Simulation summary

DFT (r2SCAN) predicts that Zr<sub>Ag</sub> (q = 0) in ZrAgZn<sub>2</sub> [P4/mmm, no. 123] (32 atoms/cell) has a density of states within about 0.4 eV of the Fermi level of 0.545 states/eV per atom.
DFT (PBEsol) predicts that AgAuO<sub>3</sub> [Cc, no. 9] has a hole mass (harmonic mean over directions) of 2.620 m_e and an energy of mixing from Ag2O3 and Au2O3 in the Fdd2 structure of -16.36 meV/atom.
r2SCAN+SOC predicts that W<sub>Ti</sub> in L12 TiIr<sub>3</sub> [Pm-3m, no. 221] (1-in-8 replacement) has a density of states within about 0.4 eV of the Fermi level of 0.610 states/eV per atom.
hybrid DFT (HSE06) predicts that the (11-20) surface plane of CaLa<sub>2</sub>ZrO<sub>6</sub> [R-3, no. 148] (6.0 Å thick) has an electron affinity of 1.5 eV.
r2SCAN+SOC predicts that the (10-10) surface plane of La<sub>3</sub>RhAg<sub>2</sub>In<sub>3</sub> [P-62m, no. 189] (13.0 Å thick) has a density of states within about 0.2 eV of the Fermi level of 0.818 states/eV per atom.
HSE03 predicts that Pt<sub>Co</sub> (next to 3 Co and 5 Ni) in Y<sub>2</sub>Co<sub>5</sub>Ni<sub>5</sub> [Pmmm, no. 47] (1-in-10 replacement) (remark: doubtful: the cells may be in different spin or electronic states, so their differences needn't come from the stated change) has a density of states within about 0.4 eV of the Fermi level of 0.385 states/eV per atom, a spin polarisation near the Fermi level of -27.73 %, a net spin moment of the cell of 21 μB and a largest spin moment on one atom of 2.177 μB.
DFT (PBEsol) predicts that Au substituting for Ag (next to 8 Ag and 4 Al) in Ag3Al [C2/c] (1 in 24) has a density of states within about 0.4 eV of the Fermi level of 0.282 states/eV per atom.
MS2 predicts that In<sub>4</sub>SiGeO<sub>2</sub> [C2, no. 5] (remark: doubtful: the average over energy may be far from the value at the Fermi level itself, and can even change the other way) has a density of states within about 0.4 eV of the Fermi level of 0.134 states/eV per atom.
LMBJ predicts that Ag<sub>Sn</sub> in chalcopyrite zinc tin phosphide (1-in-8 replacement) has a calculated widest gap near the Fermi level of 1.223 eV and a calculated gap between filled and empty levels of 0.000 eV. In the lab, ZnSnP2 (chalcopyrite, I-42d) shows a band gap of 1.45 eV (300 K, direct, undoped).
MACE-MPA-0 (machine-learned potential) predicts that the (001) surface plane of IrAl<sub>2</sub> [Cmcm, no. 63] (7.1 Å thick) has a surface energy of 1.4 J/m2.
GAM predicts that the (100) surface plane of YCuAs<sub>2</sub> [I4/mmm, no. 139] (7.7 Å thick) has a work function of 4.2 eV.
DD-PBE0 predicts that GaAl5Sb6 [Pmm2] has a calculated widest gap near the Fermi level of 1.385 eV and a calculated gap between filled and empty levels of 1.385 eV.
BEEF-vdW gives Al substituting for Cu in chalcopyrite CuGaS2 [I-42d] (1 in 10) (remark: doubtful: it includes the strain energy of another functional's geometry) a substitution energy of 1.5 eV.
DFT (r2SCAN) predicts that HfNb2Cr2N5 [R3m] has a largest spin moment on one atom of 2.507 μB.
MS-B86bl predicts that Sn<sub>Te</sub> in tellurium trioxide [R-3c, no. 167] (1-in-8 replacement) has a substitution energy of 1.6 eV.
r2SCAN+D3(BJ) gives the (100) surface plane of vanadium monoxide [P4/nmm, no. 129] (7.0 Å thick) a surface energy of 1.7 J/m2.
hybrid DFT (HSE06) predicts that Ca<sub>3</sub>Mg<sub>2</sub>In<sub>3</sub> [Immm, no. 71] has a calculated band gap of 0.0 eV.
hybrid DFT (HSE06) gives a neutral Y-on-Sn antisite (site 2 of 2) in Y8Sn5Bi [I-4] (28-atom cell) a density of states within about 0.4 eV of the Fermi level of 0.587 states/eV per atom.
MACE-MPA-0+D3(BJ) (machine-learned potential) gives AlGaGeO<sub>5</sub> [Cmc2<sub>1</sub>, no. 36] a volume of 10 Å³/atom.
DFT (r2SCAN) predicts that Ag<sub>Cd</sub> in chalcopyrite cadmium tin arsenide [I-42d, no. 122] (1-in-8 replacement) (remark: doubtful) has a net spin moment of the cell of 0.249 μB and a largest spin moment on one atom of 0.028 μB.
HISS gives N<sub>O</sub> (next to 4 La) in pyrochlore La<sub>2</sub>Ir<sub>2</sub>O<sub>7</sub> (1-in-28 replacement) a density of states within about 0.4 eV of the Fermi level of 0.189 states/eV per atom.
DFT (PBEsol) predicts that a (001) film of Rh (about 9 Å thick, with Ni for the outermost Rh) has a density of states within about 0.2 eV of the Fermi level of 1.528 states/eV per atom, a spin polarisation near the Fermi level of -24.45 % and a largest spin moment on one atom of 0.736 μB.
mBEEF predicts that a neutral Mo vacancy (site 2 of 6) in HfVMo14 [Cmmm] (32-atom cell, from the pure elements) (remark: doubtful: it includes the strain energy of another functional's geometry) has a formation energy of 3.8 eV.
DFT (LDA) gives a film with its surfaces parallel to the (010) planes of GaAlN<sub>2</sub> (ca. 8 Å thick, outermost gallium exchanged for indium) an ionization energy of 4.1 eV.
vdW-DF2 predicts that Fe2Si [P4/mmm] (remark: doubtful: it includes the strain energy of another functional's geometry) has a formation energy of 0.1 eV/atom. Measurements on Fe2Si (phase not stated) find a formation enthalpy of -77.9 kJ/mol.
TM gives a (100) film of K2NaNbSe4 (about 12 Å thick (on the ordered crystal's own axes)) a calculated band gap of 1.7 eV.
HSEsol+SOC gives the (100) surface of Ir2PdSi2 [P4/mbm] (17.5 Å film) a calculated band gap of 0.0 eV.
MACE-MPA-0 (machine-learned potential) gives TaPd<sub>2</sub>Cu [P4/mmm, no. 123] a formation energy of -0.3 eV/atom.
SOGGA predicts that B2 rhodium aluminide has a density of states within about 0.4 eV of the Fermi level of 0.314 states/eV per atom, a shear modulus (Hill average) of 113.3 GPa, a Young's modulus (Hill average) of 289.5 GPa, an elastic constant C11 of 347.1 GPa, an elastic constant C12 of 152.8 GPa and an elastic constant C44 of 125.5 GPa.
DFT (r2SCAN) predicts that Li<sub>6</sub>La<sub>2</sub>Ag<sub>7</sub>Au [Pm, no. 6] (remark: doubtful: it includes the strain energy of another functional's geometry) has a formation energy of -0.3 eV/atom.
DFT (r2SCAN) gives Mg2AsP7 [P1] a volume of 20 Å³/atom.
PET-OMAD-S (machine-learned potential) predicts that orthorhombic AgNbSe3 [Cmcm, orthorhombic] has a lowest optical phonon at the zone centre (negative if imaginary) of 18.14 cm⁻¹.